First-principles data

Task: estimate the RPBE result for Al substituting for Ti at the coincidence interface of C54 TiSi2(001) with Ru(0001) (one impurity atom per 0.79 nm², supercell of 1:3 surface unit cells, 29.9° in-plane rotation, 2% and 1.4% strain applied to ruthenium, indexed with a < b < c) (remark: not checked against measurements; an idealized interface, with no sites tried inside the Ru).
Answer: ΔE$_{seg}$ for the lowest-energy segregation site, bulk TiSi$_2$ substitutional reference (negative = attractive) -1.74 eV

Q: What does r²SCAN give for Si substituting for Ti at the asymmetric 82° grain boundary (-1 3 -2)/(-1 0 1) in C54 TiSi2 (lowest arrangement found, 9.93 antisite atoms per nm², with a the shortest axis and c the longest) (remark: not checked against measurements; a lower structure may exist)?
A: The mean segregation energy E$_{seg}$ per antisite atom referenced to a substitutional site in bulk TiSi$_2$ (negative = favorable) is -1.99 eV.

Q: What does r²SCAN give for As substituting for Si at the coincidence interface of C54 TiSi2(001) with Si-terminated 3C-SiC(111) (one solute atom per 0.59 nm², matched at 3:7 surface cells, rotated by 10.7°, SiC strained by 1.6% and 1%, with a the shortest axis and c the longest) (remark: not checked against measurements; an idealized interface, with no sites tried inside the SiC)?
A: The ΔE$_{seg}$ for the lowest-energy segregation site, bulk TiSi$_2$ substitutional reference (negative = attractive) is -0.10 eV.

Task: estimate the r²SCAN result for As substituting for Si at the coincidence interface of C54 TiSi2(001) with Ta-terminated WC-type TaN(0001) (substituting on the most open Si site, one solute atom per 1.38 nm², matched at 7:19 surface cells, rotated by 4.2°, TaN strained by -1.2% and -1.8%, with a the shortest axis and c the longest) (remark: not checked against measurements; an idealized interface, with no sites tried inside the TaN; the host has moments that may be an artifact).
Answer: E$_{seg}$ vs. substitutional solute in bulk TiSi$_2$ (E$_{seg}$ < 0: segregation favored) 0.05 eV

Q: What does GGA-PBEsol give for Cl substituting for Si at the coincidence interface of C54 TiSi2(001) with Ti-terminated TiN(111) (one solute per 1.38 nm² of interface, 7:19 surface-cell match, rotation angle 4.2°, TiN under -3.1% and -3.6% in-plane strain, a shortest, c longest) (remark: not checked against measurements; an idealized interface, with no sites tried inside the TiN; the host has moments that may be an artifact; the interface was relaxed in a higher electronic state)?
A: The ΔE$_{seg}$ for the lowest-energy segregation site, bulk TiSi$_2$ substitutional reference (negative = attractive) is -1.55 eV.

Q: What does RPBE give for Ti-site Cl at the coherently matched interface of TiSi$_2$(001) (C54 structure) with SiO$_2$(0001) (α-quartz, O termination) (one solute per 0.59 nm² of interface, 1:1 surface-cell match, rotation angle 0.1°, SiO$_2$ under -2.9% and -3.4% in-plane strain, a shortest, c longest) (remark: not checked against measurements; an idealized interface, with no sites tried inside the SiO2; the solute relaxes over 1 Å off that site)?
A: The ΔE$_{seg}$ for the lowest-energy segregation site, bulk TiSi$_2$ substitutional reference (negative = attractive) is -3.91 eV.

Q: What does r²SCAN give for B substituting for Si at the metastable form of the coincidence interface of C54 TiSi2(001) with N-terminated wurtzite AlN(000-1) (substituting for Si 3.6 Å from the interface plane, one solute atom per 0.79 nm², matched at 4:9 surface cells, rotated by 0.1°, AlN strained by 2.5% and 1.9%, with a the shortest axis and c the longest) (remark: not checked against measurements; an idealized interface, with no sites tried inside the AlN; the clean interface may be only metastable; the solute relaxes over 1 Å off that site)?
A: The E$_{seg}$ vs. substitutional solute in bulk TiSi$_2$ (E$_{seg}$ < 0: segregation favored) is -0.77 eV.

Task: estimate the r²SCAN result for Ti substituting for Si at the coincidence interface of C54 TiSi2(001) with bcc Ta(110) (substituting for Si 1.2 Å from the interface plane, one antisite atom per 1.18 nm², matched at 6:15 surface cells, rotated by 10.7°, Ta strained by 1.6% and 0.2%, with a the shortest axis and c the longest) (remark: not checked against measurements; an idealized interface, with no sites tried inside the Ta).
Answer: E$_{seg}$ vs. substitutional solute in bulk TiSi$_2$ (E$_{seg}$ < 0: segregation favored) -1.76 eV